Computed values

r²SCAN+U, with HSE06's ε∞ run on Ti2GaCu2LiO8 (Imm2, No. 44) finished: static permittivity = 24